- CuScNF [P3m1, No. 156]: BLYP calculated smallest direct gap 1.581 eV
- Ge2SbGaTe5 [P3m1, No. 156], +0.5% equibiaxial strain in (0001): rev-vdW-DF2 lattice constant a 4.216 Å, lattice constant c 16.61 Å, density 6.330 g/cm³, mean distance to the nearest neighbour 2.932 Å, shortest distance from Ga to its first shell of neighbours 2.794 Å, longest distance from Ga to its first shell of neighbours 3.093 Å
- BaSrZr2O6 [Pmm2, No. 25], -0.75% equibiaxial strain in (001): LAK (remark: doubtful) hole mass (harmonic mean over directions) 1.340 m_e
- Cd6S3Se2Te [Cm, No. 8]: PBE0@PBE calculated smallest direct gap 2.004 eV